First-principles data

## W2VGeSi5 (space group Fmm2, #42)
PET-MAD-S 1.6 (machine-learned potential) results
E_form: -0.27 eV per atom

## Ba2Mg2PbGe (space group Imma)
optB88-vdW results
E_form: -0.63 eV per atom

## RhCoMgCa2 (space group C2/c, #15)
optB88-vdW results
remark: doubtful: it includes the strain energy of another functional's geometry
E_form: -0.24 eV per atom

## Ga2TeSe2 (space group P1, #1)
r2SCAN results
E_form: -0.59 eV per atom

## Cu2SiSe3 (space group Cmc21)
rSCAN results
remark: doubtful: it includes the strain energy of another functional's geometry
E_form: -0.35 eV per atom

## Al7Nb6 (space group R-3m, #166)
SevenNet-l3i5 (machine-learned potential) results
E_form: -0.32 eV per atom

## NiCoMnSe3 (space group P21/m, #11)
r2SCAN results
remark: doubtful: it includes the strain energy of another functional's geometry
E_form: -0.40 eV per atom

## SnZr3O8 (space group I-42m, #121)
MACE-MPA-0 (machine-learned potential) results
E_form: -3.04 eV per atom

## PdBa6N (space group C2/m, #12)
PBEsol results
E_form: -0.30 eV per atom

## AlCuF6 (space group R-3, #148)
r2SCAN results
E_form: -2.73 eV per atom

## FeZr2Sc (space group Pnma, #62)
MACE-MPA-0 (machine-learned potential) results
E_form: -0.10 eV per atom

## Ti4Rh4As3P (space group P-43m)
r2SCAN results
E_form: -1.03 eV per atom